## Ca3Ag2AsP3 (Cm)
HSE06 results
formation enthalpy: -0.70 eV atom⁻¹